DFT results

HfTa3C4 (space group Cmmm, no. 65) | DFT (r2SCAN) | mass density: 14.01 g cm⁻³ | energy above the convex hull of competing phases: -1 meV atom⁻¹ | atomization energy per atom: 8.38 eV per atom | total density of states (TDOS) at E_F: 0.29 per eV per atom
Tl2BaO2 (space group R-3m, no. 166) | DFT (r2SCAN) | mass density: 8.32 g cm⁻³ | energy above the convex hull of competing phases: 17 meV atom⁻¹ | atomization energy per atom: 3.89 eV per atom
HfTa3C2 (space group P-3m1, no. 164) | DFT (r2SCAN) | mass density: 14.37 g cm⁻³ | energy above the convex hull of competing phases: 36 meV atom⁻¹ | atomization energy per atom: 8.25 eV per atom | total density of states (TDOS) at E_F: 0.37 per eV per atom
ZnV2O6 (zinc metavanadate) (space group Pbcn, no. 60) | r²SCAN+U | mass density: 4.84 g cm⁻³ | energy above the convex hull of competing phases: 9 meV atom⁻¹ [observed: ZnV2O6 (C2): density 4350 kg/m³]
TiAu2 (space group I4/mmm, no. 139) | DFT (PBEsol) | mass density: 14.87 g cm⁻³ | energy above the convex hull of competing phases: -54 meV atom⁻¹ | total density of states (TDOS) at E_F: 0.47 per eV per atom
HgSbP (space group P3m1) | r²SCAN+rVV10 | mass density: 8.17 g cm⁻³ | energy above the convex hull of competing phases: 122 meV atom⁻¹ | atomization energy per atom: 2.24 eV per atom | total density of states (TDOS) at E_F: 0.26 per eV per atom
GeSiTe3 (space group P-1, no. 2) | DFT (r2SCAN) | mass density: 4.25 g cm⁻³ | energy above the convex hull of competing phases: 24 meV atom⁻¹ | atomization energy per atom: 3.14 eV per atom
PbInO2 (space group R-3m, no. 166) | DFT (r2SCAN) | mass density: 8.84 g cm⁻³ | energy above the convex hull of competing phases: 77 meV atom⁻¹ | atomization energy per atom: 4.12 eV per atom | total density of states (TDOS) at E_F: 0.10 per eV per atom
Cu3HfTe4 (space group P21/m, no. 11) | rev-vdW-DF2 | mass density: 7.45 g cm⁻³ | energy above the convex hull of competing phases: 93 meV atom⁻¹ | total density of states (TDOS) at E_F: 0.30 per eV per atom
YZr3N4 (space group Cmmm, no. 65) | DFT (r2SCAN) | mass density: 6.91 g cm⁻³ | energy above the convex hull of competing phases: 22 meV atom⁻¹ | atomization energy per atom: 6.98 eV per atom | total density of states (TDOS) at E_F: 0.29 per eV per atom
Na2Sr3Pt (space group Cmmm) | DFT (r2SCAN) | mass density: 3.34 g cm⁻³ | energy above the convex hull of competing phases: 24 meV atom⁻¹ | atomization energy per atom: 2.56 eV per atom | total density of states (TDOS) at E_F: 0.52 per eV per atom
HoSe2 (space group P4/nmm, no. 129) | r²SCAN+rVV10 | mass density: 8.05 g cm⁻³ | energy above the convex hull of competing phases: 29 meV atom⁻¹ | total density of states (TDOS) at E_F: 0.13 per eV per atom
MnFe2B4 (space group Immm, no. 71) | DFT (r2SCAN) | mass density: 6.28 g cm⁻³ | energy above the convex hull of competing phases: 29 meV atom⁻¹ | atomization energy per atom: 5.59 eV per atom | total density of states (TDOS) at E_F: 0.25 per eV per atom
CuBe2GaSe4 (space group I-42m, no. 121) | DFT (r2SCAN) | mass density: 4.99 g cm⁻³ | energy above the convex hull of competing phases: 26 meV atom⁻¹ | atomization energy per atom: 3.79 eV per atom
LiScSeS (space group R3m, no. 160) | DFT (r2SCAN) | mass density: 3.51 g cm⁻³ | energy above the convex hull of competing phases: 7 meV atom⁻¹ | atomization energy per atom: 4.69 eV per atom
TiNiSb (space group F-43m) | DFT (PBEsol) | mass density: 7.49 g cm⁻³ | energy above the convex hull of competing phases: 49 meV atom⁻¹ | total density of states (TDOS) at E_F: 1.06 per eV per atom
Sb3AsS6 (space group Pmn21, no. 31) | r²SCAN+rVV10 | mass density: 4.36 g cm⁻³ | energy above the convex hull of competing phases: 21 meV atom⁻¹ | atomization energy per atom: 3.25 eV per atom
AgMgInSe3 (space group C2221, no. 20) | DFT (r2SCAN) | mass density: 4.88 g cm⁻³ | energy above the convex hull of competing phases: 7 meV atom⁻¹ | atomization energy per atom: 3.27 eV per atom
Ba4Bi2O (space group I4mm, no. 107) | DFT (r2SCAN) | mass density: 6.16 g cm⁻³ | energy above the convex hull of competing phases: -62 meV atom⁻¹ | atomization energy per atom: 3.93 eV per atom
Mn2RhSn3 (space group Cmmm) | DFT (r2SCAN) | mass density: 7.85 g cm⁻³ | energy above the convex hull of competing phases: -10 meV atom⁻¹ | atomization energy per atom: 3.83 eV per atom | total density of states (TDOS) at E_F: 0.37 per eV per atom
CaY2BeO5 (space group Pnma, no. 62) | DFT (r2SCAN) | mass density: 5.08 g cm⁻³ | energy above the convex hull of competing phases: 97 meV atom⁻¹ | atomization energy per atom: 6.58 eV per atom
ZnAlPSe (space group R3m) | r²SCAN+rVV10 | mass density: 3.94 g cm⁻³ | energy above the convex hull of competing phases: 8 meV atom⁻¹ | atomization energy per atom: 3.69 eV per atom
Y3Ge2 (space group P4/mbm) | r²SCAN+rVV10 | mass density: 5.64 g cm⁻³ | energy above the convex hull of competing phases: 78 meV atom⁻¹ | atomization energy per atom: 5.15 eV per atom | total density of states (TDOS) at E_F: 0.55 per eV per atom
La7Pb3O2 (space group Cmmm, no. 65) | DFT (r2SCAN) | mass density: 8.22 g cm⁻³ | energy above the convex hull of competing phases: 66 meV atom⁻¹ | atomization energy per atom: 4.94 eV per atom | total density of states (TDOS) at E_F: 0.72 per eV per atom
Y3Se4 (space group Cmmm, no. 65) | DFT (r2SCAN) | mass density: 5.12 g cm⁻³ | energy above the convex hull of competing phases: -2 meV atom⁻¹ | atomization energy per atom: 5.38 eV per atom | total density of states (TDOS) at E_F: 0.25 per eV per atom
TiCrC2 (space group R-3m, no. 166) | DFT (r2SCAN) | mass density: 5.45 g cm⁻³ | energy above the convex hull of competing phases: 66 meV atom⁻¹ | atomization energy per atom: 6.27 eV per atom | total density of states (TDOS) at E_F: 0.49 per eV per atom
Li2CdSnTe4 (space group I-4, no. 82) | DFT (r2SCAN) | mass density: 4.70 g cm⁻³ | energy above the convex hull of competing phases: -16 meV atom⁻¹ | atomization energy per atom: 2.75 eV per atom
Ca2Cu3AlGe4 (space group P-4m2, no. 115) | DFT (r2SCAN) | mass density: 5.54 g cm⁻³ | energy above the convex hull of competing phases: 10 meV atom⁻¹ | atomization energy per atom: 3.92 eV per atom | total density of states (TDOS) at E_F: 0.22 per eV per atom
VRh (space group Cmmm, no. 65) | DFT (r2SCAN) | mass density: 9.46 g cm⁻³ | energy above the convex hull of competing phases: -43 meV atom⁻¹ | total density of states (TDOS) at E_F: 0.47 per eV per atom
BaSiF6 (barium hexafluorosilicate) (space group R-3m, no. 166) | DFT (r2SCAN) | mass density: 4.44 g cm⁻³ | energy above the convex hull of competing phases: -159 meV atom⁻¹ | atomization energy per atom: 5.34 eV per atom [observed: density 4.29 g/cm³ (rhombohedral)]
Sc2Cu2P3 (space group C2/m, no. 12) | DFT (r2SCAN) | mass density: 4.63 g cm⁻³ | energy above the convex hull of competing phases: 34 meV atom⁻¹ | atomization energy per atom: 4.72 eV per atom | total density of states (TDOS) at E_F: 0.08 per eV per atom
anticotunnite sodium sulfide | vdW-DF-cx | mass density: 2.00 g cm⁻³ | energy above the convex hull of competing phases: 23 meV atom⁻¹ [observed: Na2S (Fm-3m): density 1.856 g/cm³ (293 K)]